At the r2SCAN level, Al4P3Sb in #160 shows a min. optical phonon freq. at Γ (imag. as negative) of 59.02 cm-1, an isotropic average of the lattice thermal conductivity tensor at 300 K of 34.50 W/m·K, a κph(300 K) perpendicular to the c axis of 44.72 W/m·K and a κl,avg (300 K, no isotope scattering) of 34.87 W/m·K.

At the HSE06 level, HfTaSi in #129 shows a min. optical phonon freq. at Γ (imag. as negative) of 103.1 cm-1.

At the PBEsol level, CuIn3Sb2Te2 in P-4m2 (-1% uniaxial strain along [100]) shows a min. optical phonon freq. at Γ (imag. as negative) of 32.46 cm-1.

At the BLYP level, Sr4SSe3 in P4/mmm shows a min. optical phonon freq. at Γ (imag. as negative) of 50.57 cm-1.

At the PBEsol level, SrMg2Lu in #123 shows a min. optical phonon freq. at Γ (imag. as negative) of 80.14 cm-1.

According to PBEsol, Ni3Zn2Al in Cmmm has a min. optical phonon freq. at Γ (imag. as negative) of 137.3 cm-1.

According to HSE06, Ag4H3F in #139 has a min. optical phonon freq. at Γ (imag. as negative) of -447.1 cm-1.

According to r2SCAN, B4NP2As in #8 has a min. optical phonon freq. at Γ (imag. as negative) of 95.51 cm-1.

According to PET-MAD-S 1.6+D3(BJ) (machine-learned potential), Ba2SrAs2O8 in #166 has a min. optical phonon freq. at Γ (imag. as negative) of -29.53 cm-1.

According to HSE06, isoferroplatinum (FePt3) (remark: not the ground state) has a min. optical phonon freq. at Γ (imag. as negative) of 114.5 cm-1.

According to PET-MAD-S 1.6 (machine-learned potential), Zr8Pd in #139 has a min. optical phonon freq. at Γ (imag. as negative) of -37.52 cm-1.

According to PET-MAD-S 1.6 (machine-learned potential), In4Al2N5Sb in #156 has a min. optical phonon freq. at Γ (imag. as negative) of 33.36 cm-1.

According to PET-OMat-S (machine-learned potential), Sc3Pd2Cu in #123 has a min. optical phonon freq. at Γ (imag. as negative) of 78.36 cm-1.

According to r2SCAN, RbScTe2 in P63/mmc (+1.6% biaxial strain in the (0001) plane, other dimensions held) has a min. optical phonon freq. at Γ (imag. as negative) of 30.16 cm-1, an ε∞ (isotropic average) of 6.743 and an isotropically averaged refractive index n(λ → ∞) of 2.597.

According to PBEsol, SiC in #12 has a min. optical phonon freq. at Γ (imag. as negative) of 213.6 cm-1.

According to PBEsol, SrNb2Si2C in #123 has a min. optical phonon freq. at Γ (imag. as negative) of 130.8 cm-1.